Computed values

Within OFR2, a neutral Au monovacancy (VAu) (site 2 of 3) in tetragonal Sr2Au4AgSn3 (P-4m2, tetragonal) (30-atom cell, chemical potentials of the pure elements) (remark: doubtful: it includes the strain energy of another functional's geometry) is found to have a formation energy E_f of 0.83 eV.